DFT results

- TMS-functionalized α-cristobalite SiO2(101) with 2.4 O-TMS and 2.4 OH per nm², O atom (bonded to O and Si of the surface; accepting an H bond from O) of adsorbed atomic O, coverage = 0.61/nm2: HSE06 ΔSCF on r2SCAN+rVV10 geometries (remark: its lab check passed, but had no case like this; one of several forms of this termination; at best metastable, as a reacted form is lower; a bond of the surface opens; less sure, as electrons probably drifted into a level that the hole pulls down) E_B(O 1s) (adsorbate-free surface E_vac = 0, calibrated to one experimental line) 538.50 eV, O 1s core-level shift with respect to the substrate line 1.27 eV
- hydroxylated (-111) surface of monoclinic HfO2 with 2.3 terminal and 2.3 bridging OH groups per nm², surface O atom (bonded to H and Hf, and to Hf of the adsorbate; 0.1 Å above the adsorbate-free surface's top heavy atom) beside intact adsorbed HfF4, coverage = 0.76/nm2: r2SCAN ΔSCF on r2SCAN+rVV10 geometries (remark: its lab check passed, but had no case like this) E_B(O 1s) (adsorbate-free surface E_vac = 0, calibrated to one experimental line) 537.01 eV, O 1s core-level shift with respect to the substrate line 1.80 eV, O 1s initial-state shift vs. the substrate line 0.53 eV, core-hole screening contribution to the O 1s BE shift relative to the substrate signal 1.27 eV
- hydroxylated α-Al2O3(0001) termination with 15.3 μ-OH/nm², surface O atom (bonded to 2 Al, and to Ti of the adsorbate; accepting an H bond from O; level with the adsorbate-free surface's top heavy atom) beside the adsorbed product of the step O-H* + TiCl4 → O-TiCl3* + HCl, coverage = 0.73/nm2: HSE06 ΔSCF on r2SCAN+rVV10 geometries (remark: its lab check passed, but had no case like this; the product may have lower forms) E_B(O 1s) (adsorbate-free surface E_vac = 0, calibrated to one experimental line) 534.21 eV, O 1s core-level shift with respect to the substrate line 0.05 eV